Q: What does HSE06-D3(BJ)//r²SCAN+rVV10 with a CCSD(T) cluster correction give for the etch step (*Ge)2(*GeH)Ge(OH) + HF(g) + HF(g) → (*Ge)2(*GeH)GeF + HF(g) + H2O(g) (HF replacing OH, with a second HF as the proton's relay) on Ge(100)-(2×1), with one OH and one H on each dimer, and every OH on the same side of the row (at the Ge that starts bonded to O at 1.80, Ge at 2.44, Ge at 2.45 and Ge at 2.52 Å, whose 1.80 Å bond breaks, 1.28 nm² cell) (remark: not checked against measurements)?
A: The co-adsorption energy of the two reactant molecules (negative if bound) is -1.45 eV, the E(separated products) − E(separated reactants) is -0.20 eV, the reaction energy ΔE$_{r}$ (free reactants to adsorbed products, desorption excluded) is -1.07 eV and the energy cost of releasing both volatile products from the surface into the gas phase is 0.87 eV.

Task: estimate the RPBE//r²SCAN+rVV10 result for the etch step (*CH2)2(*O)SiF + HF(g) + NH3(g) → (*CH2)(*O)SiF2 + *CH3 + NH3(g) (HF breaking the Si-C back bond, with NH3 as the proton's relay; CH2 in place of two of the site's O neighbours) on α-cristobalite SiO$_{2}$(101) with 4.9 Q3 silanols per nm² (surface unit cell of 1.63 nm²) (remark: not checked against measurements; a proton is already shared or passed in the adsorbed state).
Answer: co-adsorption energy of both molecules before reaction (negative if bound) -0.89 eV

Q: What does RPBE//r²SCAN+rVV10 give for the etch step (*GeH)(*Si)2Si(OH) + HF(g) + H2O(g) → (*GeH)(*Si)2SiF + H2O(g) + H2O(g) (HF replacing OH, with H2O as the proton's relay) on Si$_{0.5}$Ge$_{0.5}$(100) surface with OH on the Si atom and H on the Ge atom of every dimer, on alternating sides of the dimer row (1.22 nm² surface cell, reaction at Si breaking its 1.66 Å bond, initial-state bond distances 1.66 Å (O), 2.35 Å (Si), 2.36 Å (Si) and 2.47 Å (Ge)) (remark: not checked against measurements; one random arrangement of the alloy)?
A: The co-adsorption energy of the two reactant molecules (negative if bound) is -0.59 eV, the E(separated products) − E(separated reactants) is -0.44 eV, the reaction energy ΔE$_{r}$ (free reactants to adsorbed products, desorption excluded) is -0.52 eV and the energy cost of releasing both volatile products from the surface into the gas phase is 0.07 eV.

Task: estimate the HSE06-D3(BJ)//r²SCAN+rVV10 result for the etch step (*N)2(*NH)SiF + HF(g) + NH3(g) → (*N)(*NH)SiF2 + *NH + NH3(g) (HF breaking the Si-N back bond (to *N), with NH3 as the proton's relay) on β-Si$_{3}$N$_{4}$(0001) (OH: 6.0 nm⁻², NH: 6.0 nm⁻²) (1.50 nm² supercell) (remark: not checked against measurements; a proton is already shared or passed in the adsorbed state; the surface is metastable, as it has a lower form).
Answer: co-adsorption energy of the two reactant molecules (negative if bound) -1.36 eV